Computed values

Al2O3 on GaN(0001), Al atom (bonded to 5 O at 1.81 to 1.92 Å; 2.3 Å from the defect's centre; 4.4 Å into the amorphous Al2O3 from the interface at the Ga face (0001) of GaN) at interstitial H (charge +1; 5.3 Å into the amorphous Al2O3 from the interface at the N face (000-1) of GaN) in a stack by PBEsol ΔSCF on HSE06 geometries (remark: atoms' shifts narrowly missed their lab check; one small model of the interface; the glass has partly ordered; includes a wider rearrangement of the stack; the frozen core made Al's shifts 12% off in test molecules) → aluminum 2p binding energy minus its average over the interior of the amorphous Al2O3 lacking the defect -0.07 eV, initial-state component of the Al 2p binding-energy shift, referenced to the average peak position inside the pristine a-Al2O3 -0.06 eV, Al 2p final-state shift, referenced to the mean peak position in the interior of the pristine amorphous Al2O3 -0.01 eV
SiCl4* → SiCl3* + Cl* on Ru/Si-terminated RuSi(110) (CsCl-type) with 12.3 O per nm² already adsorbed, surface cell area 0.97 nm² by harmonic transition-state theory on r²SCAN+rVV10//rev-vdW-DF2 (remark: the same calculation in rev-vdW-DF2 missed its lab check on clean surfaces' barriers; the surface itself rearranges; the layer rearranges into a lower form than its reference; an adsorbed state may be short-lived; the layer has a lower arrangement that the search missed; counts from the reactant's rearranged layer; the search may have missed a lower arrangement of the layer; may include a further rebuilding of the surface; only an estimate, as no saddle converged; may be too fast, as any rise to the separated fragments isn't counted; DFT didn't follow the whole path) → log10(k_f/s⁻¹) at 200 °C -10.5, log10(k_f/s⁻¹) at 300 °C -6.4, log10(k_f/s⁻¹) at 400 °C -3.6
Ta (tantalum) in No. 229, Rh solute substituting for Ta at the 71° mixed dislocation with Burgers vector 1/2⟨111⟩, dislocation with b = 1/2⟨111⟩ lying along ⟨111⟩ in the (110) slip plane, defect–image distance 8.5 Å along the line by DFT-PBEsol → distance between Rh and its closest neighboring atom at the core 2.52 Å, Löwdin atomic charge of Rh at the dislocation core 0.25 e, distance r from the core center, most stable site 1.5 Å, excess Voronoi volume of the lowest-energy site, evaluated in the undecorated dislocation core -4.4 %
interstitial W atom in fluorinated silicate glass (SiOF) containing 7% F, total charge +1, sample mean over the set of cells by PBEsol on r²SCAN geometries (remark: not checked against measurements; the glass is a bond-switching model; a lower path may be missing) → migration barrier over 10 Å from the lowest-energy site 2.03 eV
reaction of adsorbed Si3H8 with adsorbed iodine to form adsorbed SiH3SiH2SiH2 and adsorbed HI on Mo/Si-terminated tetragonal MoSi2(110) by harmonic transition-state theory on rev-vdW-DF2 (remark: this method missed its lab check on barriers; a bond is so stretched that an adsorbate may be little more than its pieces) → log10 k_b (s⁻¹ per site, unit coverages) at 300 °C 12.1
bare θ-TaN(0001), ending in Ta, Mo atom (in ClMo; bonded to Cl, and to 3 Ta of the surface) of reacted MoO2Cl2 (split into ClMo (on Ta), 2 × O (on Ta) and Cl (on Ta)), coverage 1.12 per nm² by RPBE ΔSCF on r²SCAN+rVV10 geometries (remark: its lab check passed, but had no case like this; the surface is metastable, as it has a lower form; its calibration, in a metal, may not carry over; other products may be lower; less sure for a transition metal in a compound) → Mo 3d5/2 binding energy (referenced to the Fermi level, calibrated to one measured line) 227.01 eV
aqueous [Ge(H2PO4)2(OH)3]⁻ ion, trigonal bipyramidal, singlet, ligand bound by 2 phosphoryl O, protonated at phosphoryl O ×4; ligand, in any protonation state: phosphate by ωB97M-V/SMD//B3LYP-D4 with no outer waters → highest occupied orbital eigenvalue ε_H -10.797 eV, E_LUMO (possibly a diffuse state) 0.609 eV, gas-to-solution transfer energy (continuum solvent model) -253.5 kJ mol⁻¹, molecular dipole moment referenced to the center of mass 6.68 D
a Si dangling bond (backed by three C) near the interface of SiO2 on the polar faces of 4H-SiC, 0.8 Å into the 4H-SiC from interface 1, the Si face, (0001), of 4H-SiC against SiO2, total charge 0, reaction: Si-H + H′2 → Si-H′ + HH′ by HISS + transition-state theory with a kT/h prefactor (remark: one path at one site in one model; an end point may not be fully relaxed; the products have a lower arrangement; the same calculation in HSE06 missed its lab check) → log10 of the ZPE-corrected reverse rate constant in s⁻¹ at 125 °C -23.3, log10 of the ZPE-corrected reverse rate constant in s⁻¹ at 400 °C -8.3
GaAlSb2 in No. 115, Ag substituting for Ga, atomically ordered alloy by hybrid DFT (HSE06) → highest stable defect charge state 0.00 e, lowest stable charge state -2 e
TiC (titanium carbide) in No. 225, Ar diffusing interstitially, in its equilibrium configuration Ar kicks out a host C atom and occupies its site by DFT (r2SCAN) (remark: not checked against measurements; the lowest interstitial has a host atom off its site, which may take a high barrier to reach; the small cell strains the saddle, raising its energy; a lower path may have been missed) → 3D migration energy barrier E_m without zero-point correction 5.52 eV, migration energy for three-dimensional diffusion including zero-point energy 5.52 eV
a-In–Ga–Zn–O with cation ratio In:Ga:Zn = 2:1:3, O atom (neighbours In at 2.03 Å (which has 6 O), In at 2.08 Å (5 O), In at 2.08 Å (6 O)), quenched sample no. 4, free of defects, convolved with a 1 eV broadening function, energies calibrated on the observed peak of ZnO by LAK with a full core hole on r²SCAN geometries (remark: such values missed their lab check; a learned potential made the glass) → O K-edge XANES onset energy at σ = 0.25 Mb 531.53 eV, centroid energy of the O K-edge absorption spectrum between 528 and 548 eV 538.44 eV, location of the 1st of 2 maxima in the O K-edge absorption cross-section 533.1 eV, E_peak (O K-edge XAS, 2nd of 2 peaks) 539.1 eV
gaseous GaHMe, name: hydrido(methyl)gallium by G0W0@ωB97X-D3(BJ)//ωB97X-D3(BJ) (remark: not checked against measurements) → ionisation energy of occupied level 7, counted from the highest, degenerate levels grouped 14.6 eV, ionisation energy of occupied level 8, counted from the highest, degenerate levels grouped 22.2 eV, ionisation energy of occupied level 9, counted from the highest, degenerate levels grouped 26.1 eV
α-quartz SiO2 in P3221, S on O's site next to interstitial O, charge -1, spin 1/2, about C1 symmetry, nucleus: O with 2 Si at 1.59 to 1.77 Å, part of the defect, 2.4 Å from the atom with the most spin by r²SCAN on HSE06 geometries (remark: this charge is never the stable one; in a test radical the isotropic part was over 25% off the all-electron value) → ¹⁷O Fermi contact term -48.3 MHz, anisotropic ¹⁷O hyperfine coupling constant b (A∥ = a + 2b) -33.9 MHz
Si-N bond breaking in silicon nitride (modeled by the cluster Si(OH)F2-NHSiH3) by an aqueous etchant of HF plus HCl, reactants plus 3 explicit H2O, preformed etchant complex conc. 1 M, associative mechanism by r²SCAN-D4/SMD//B3LYP-D4 (remark: this method missed its lab check; ωB97M-V's Si-N barriers are far below those from measured etch rates) → overall free-energy barrier ΔG‡ (25 °C, largest climb from the reactants or any earlier minimum) 41.0 kJ mol⁻¹, log₁₀(k_TST/s⁻¹) per bond (25 °C, [preassociated etchant] = 1 M) 5.6
monoclinic HfO2(010) between Pt(111) electrodes, Hf atom (bonded to 4 O at 1.97 to 2.08 Å, 1 Pt at 2.67 Å and 1 N at 2.74 Å; bonded to the added N; 2.5 Å into the monoclinic HfO2(010) from the electrode's outer plane) at interstitial N (1.2 Å outside the electrode's outer plane) in a stack by r²SCAN ΔSCF (remark: atoms' shifts narrowly missed their lab check; one small model of the interface; the oxide's binding energies are probably too high) → ΔE_B(Hf 4f) relative to HfF4 vapor (solid referred to the Fermi level, vapor to the vacuum level) -9.31 eV
zinc-blende gallium arsenide, Ta substituting for Ga, overall spin moment 1 μB when the defect charge is +1, 2 μB when it is 0 by DD-r²SCAN (remark: from an extrapolated curve; such barriers missed their lab check, and real ones can be far lower) → classical barrier to hole trapping by the defect in charge state 0, from configuration-coordinate curves 0.51 eV